Relaxed structures from a DFT study of Mo on Ge's site in GeSi3 (P-4m2)

They can include metastable forms and reference structures, such as a clean host or a free molecule. Learned potentials proposed many of the starting structures, and made any amorphous part.

A periodic cell (Ge11MoSi36, charge +2), relaxed in r2SCAN with forces of up to 0.14 eV/Å left:
48
Lattice="-3.8855 -7.7711 -5.4926 3.8855 -7.7711 5.4926 -7.7711 3.8855 5.4926" pbc="T T T"
Si -5.834 -5.832 -2.746
Si -1.942 -11.658 -1.401
Si -5.811 -7.777 -1.41
Si -1.928 -7.773 -1.385
Si -5.864 -3.889 -1.412
Si -1.962 -3.874 -1.375
Ge -3.873 -11.65 -0.014
Ge -3.883 -7.764 -0.013
Ge -7.805 -3.895 0.017
Ge -3.914 -3.888 0.003
Si -3.885 -9.719 1.402
Si -0.007 -9.71 1.398
Si -7.767 -5.851 1.404
Si -3.882 -5.83 1.411
Si -0.004 -5.814 1.403
Si -3.881 -1.956 1.418
Si 0.023 -1.968 1.426
Si -7.761 -1.942 1.4
Si 0.04 -13.483 1.467
Si -5.827 -9.712 2.725
Si -1.945 -9.721 2.732
Si -5.823 -5.839 2.731
Si -1.94 -5.823 2.742
Si -5.828 -1.957 2.734
Si -9.682 -5.828 2.761
Si -1.955 -1.963 2.76
Si -9.669 -1.936 2.773
Si 1.893 -7.775 3.99
Si -5.926 -11.683 4.119
Si -5.788 -7.785 4.072
Si -1.917 -7.78 4.06
Si -5.823 -3.898 4.097
Si -1.944 -3.896 4.103
Si -5.813 -0.011 4.078
Ge -7.745 -7.751 5.436
Ge -3.853 -7.781 5.472
Ge -0.003 -7.777 5.52
Ge -7.755 -3.871 5.49
Ge -3.889 -3.898 5.489
Ge -7.76 0.007 5.453
Ge -3.87 -0.004 5.462
Mo 3.763 -7.714 5.556
Si -3.878 -5.847 6.879
Si 0.004 -5.809 6.896
Si -3.873 -1.943 6.873
Si -5.825 -5.878 8.194
Si -1.942 -5.854 8.215
Si -5.816 -1.897 8.197
